DFT results

Ruddlesden-Popper Sr5Ti4O13 ((001) film at 0% biaxial strain, space group Ccce, the ideal Ruddlesden-Popper cell's axes a ≤ b) was studied in LDA (remark: the same calculation in r2SCAN+rVV10 missed its lab check; functionals disagree on whether it's polar; r2SCAN+rVV10 missed a lab check of how strain shifts anatase's soft mode), where its proportion of the ionic dielectric response along a arising from the soft phonon equals 0.34, its ratio of the soft-mode dielectric strength to the ionic permittivity along b equals 0.34 and its relative contribution of the soft mode to the lattice dielectric constant along c equals 0.26.